When Ta<sub>3</sub>CdP<sub>2</sub>S<sub>2</sub> (P-62m, #189) is calculated with r²SCAN, the bulk elastic modulus is 95 GPa.
When Ag<sub>4</sub>(SO<sub>4</sub>)Te (P2<sub>1</sub>3, #198) is calculated with r²SCAN, the bulk elastic modulus is 44 GPa.
We ran r²SCAN on Na2Sn(OH)6 (R-3) and found that its bulk elastic modulus is 32 GPa.
When CaTb<sub>2</sub>S<sub>4</sub> (I-42d, #122) is calculated with r²SCAN, the bulk elastic modulus is 74 GPa.
We ran r²SCAN on NiCuH (P4/mmm, #123) and found that its bulk elastic modulus is 189 GPa.
We ran r²SCAN on SrCa2B12O21 (Pm) and found that its bulk elastic modulus is 149 GPa.
We ran r²SCAN on PdHf8Ge4Te8 (R3m) and found that its bulk elastic modulus is 35 GPa.
When BaThCuZnSi<sub>2</sub> (P2<sub>1</sub>/m, #11) is calculated with r²SCAN, the bulk elastic modulus is 74 GPa.
When NaPr<sub>9</sub>Si<sub>6</sub>O<sub>24</sub>S<sub>2</sub> (P3, #143) is calculated with r²SCAN, the bulk elastic modulus is 113 GPa.
When Pd2TlPb3 (Fmm2) is calculated with r²SCAN, the bulk elastic modulus is 71 GPa.
When TlGa<sub>5</sub>(OH)<sub>6</sub>F<sub>12</sub> (P-1, #2) is calculated with r²SCAN, the bulk elastic modulus is 52 GPa.
We ran r²SCAN on Mn<sub>2</sub>AlSiAs<sub>4</sub> (I-4, #82) and found that its bulk elastic modulus is 68 GPa.